At the HSE06+D3(BJ)//r²SCAN+rVV10 level, a 4-atom Ta cluster on α-cristobalite SiO2(101) with 4.9 F per nm² (unreacted with the surface) (remark: the same calculation in r2SCAN+rVV10 missed its lab check; rests on an intact structure that is metastable against reacting with the surface) shows an energy of the heaped or upright form less the flat-lying form of -1.05 eV. According to RPBE, the clean Ti-terminated TiN(111) surface with an adsorbed Au_3 cluster (adsorption only, no surface reaction) (remark: the same calculation in r2SCAN+rVV10 missed its lab check; the program warned about an electronic state; the slab's magnetism may be an artefact) has an energy of the heaped or upright form less the flat-lying form of 1.46 eV. At the r²SCAN+rVV10 level, Al4 on S-deficient monolayer MoS2 (freestanding, one S vacancy per 16 top S sites) (adsorption only, no surface reaction) (remark: this method missed its lab check; the flat form isn't level) shows an energy of the heaped or upright form less the flat-lying form of -0.55 eV. At the r²SCAN+rVV10 level, adsorbed Mg cluster of size n = 3 on Si(111) whose top Si atoms each carry one H (adsorption only, no surface reaction) (remark: this method missed its lab check; the heaped form may be barely stable, or a saddle) shows an energy of the heaped or upright form less the flat-lying form of 0.31 eV. According to HSE06+D3(BJ)//r²SCAN+rVV10, a 6-atom Zn cluster on bare α-Al2O3(0001) (unreacted with the surface) (remark: the same calculation in r2SCAN+rVV10 missed its lab check; the flat form isn't level) has an energy of the heaped or upright form less the flat-lying form of 0.74 eV. According to PBEsol, a cluster of 6 Mg atoms on graphene (adsorption only, no surface reaction) (remark: the same calculation in r2SCAN+rVV10 missed its lab check; a larger cell may hold a lower, longer shape; the flat form may be barely stable, or a saddle) has an energy of the heaped or upright form less the flat-lying form of -0.51 eV. At the PBEsol level, a 6-atom Mo cluster on bare cubic TaN(100), distorted (unreacted with the surface) (remark: the same calculation in r2SCAN+rVV10 missed its lab check; rests on an intact structure that is metastable against reacting with the surface; a soft, vacancy-free slab, unlike the real crystal) shows an energy of the heaped or upright form less the flat-lying form of 0.39 eV. According to PBEsol, a 6-atom Ag cluster on bare Ge(100), with buckled dimers (p(2×2)) (unreacted with the surface) (remark: the same calculation in r2SCAN+rVV10 missed its lab check; may include a change of the surface itself; an atom lies within the surface) has an energy of the heaped or upright form less the flat-lying form of 0.57 eV. At the rev-vdW-DF2 level, Ni_5 cluster on monolayer WS2 (adsorption only, no surface reaction) (remark: the same calculation in r2SCAN+rVV10 missed its lab check) shows an energy of the heaped or upright form less the flat-lying form of 0.28 eV. At the r²SCAN+rVV10 level, In_5 on Ru(0001)-(2×2)-O (0.25 ML, hcp sites) (adsorption only, no surface reaction) (remark: this method missed its lab check; the slab's magnetism may be an artefact) shows an energy of the heaped or upright form less the flat-lying form of 0.75 eV. At the PBEsol level, Ru2 cluster on Pt(111) (adsorption only, no surface reaction) (remark: the same calculation in r2SCAN+rVV10 missed its lab check; its magnetic state differs between methods) shows an energy of the heaped or upright form less the flat-lying form of 2.37 eV. According to r²SCAN+rVV10, Nb6 cluster on Cu(111) (adsorption only, no surface reaction) (remark: this method missed its lab check; a larger cell may hold a lower, longer shape) has an energy of the heaped or upright form less the flat-lying form of 0.45 eV. At the r²SCAN+rVV10 level, Rh5 cluster on W(110) (adsorption only, no surface reaction) (remark: this method missed its lab check) shows an energy of the heaped or upright form less the flat-lying form of 3.39 eV. According to rev-vdW-DF2, a 5-atom Ta cluster on bare GaN(10-10) (unreacted with the surface) (remark: the same calculation in r2SCAN+rVV10 missed its lab check; a larger cell may hold a lower, longer shape; rests on an intact structure that is metastable against reacting with the surface) has an energy of the heaped or upright form less the flat-lying form of 0.55 eV. According to PBEsol, a 5-atom Ir cluster on Rh(111) (unreacted with the surface) (remark: the same calculation in r2SCAN+rVV10 missed its lab check) has an energy of the heaped or upright form less the flat-lying form of 0.68 eV. At the PBEsol level, a 3-atom Cu cluster on bare α-MoO3(010) (unreacted with the surface) (remark: the same calculation in r2SCAN+rVV10 missed its lab check; may include a change of the surface itself; the program warned about an electronic state) shows an energy of the heaped or upright form less the flat-lying form of 0.25 eV. According to HSE06+D3(BJ)//r²SCAN+rVV10, a 4-atom Zn cluster on bare monoclinic HfO2(-111) (unreacted with the surface) (remark: the same calculation in r2SCAN+rVV10 missed its lab check) has an energy of the heaped or upright form less the flat-lying form of 0.00 eV. According to RPBE, a 5-atom W cluster on Ir(111) (unreacted with the surface) (remark: the same calculation in r2SCAN+rVV10 missed its lab check) has an energy of the heaped or upright form less the flat-lying form of 0.88 eV. According to PBEsol, supported Pt_4 cluster on bare β-phase Mo2N(001) (adsorption only, no surface reaction) (remark: the same calculation in r2SCAN+rVV10 missed its lab check; a much lower form may have been missed) has an energy of the heaped or upright form less the flat-lying form of 2.26 eV. According to r²SCAN+rVV10, a 5-atom Ti cluster on Ti(0001) (unreacted with the surface) (remark: this method missed its lab check; the slab's magnetism may be an artefact; its magnetic state differs between methods) has an energy of the heaped or upright form less the flat-lying form of 1.30 eV. According to rev-vdW-DF2, Co_5 cluster on monolayer WSe2 (adsorption only, no surface reaction) (remark: the same calculation in r2SCAN+rVV10 missed its lab check; rests on an intact structure that is metastable against reacting with the surface) has an energy of the heaped or upright form less the flat-lying form of -0.88 eV. At the rev-vdW-DF2 level, a 5-atom Co cluster on monolayer MoSe2 (unreacted with the surface) (remark: the same calculation in r2SCAN+rVV10 missed its lab check; rests on an intact structure that is metastable against reacting with the surface; the flat form isn't level) shows an energy of the heaped or upright form less the flat-lying form of -1.06 eV. At the rev-vdW-DF2 level, a 5-atom Ru cluster on bare MgO(100) (unreacted with the surface) (remark: the same calculation in r2SCAN+rVV10 missed its lab check; the flat form isn't level) shows an energy of the heaped or upright form less the flat-lying form of -1.55 eV. According to rev-vdW-DF2, Cu_5 cluster on the clean GaAs(110) surface (adsorption only, no surface reaction) (remark: the same calculation in r2SCAN+rVV10 missed its lab check; may include a change of the surface itself; an atom lies within the surface; the flat form isn't level) has an energy of the heaped or upright form less the flat-lying form of -0.33 eV.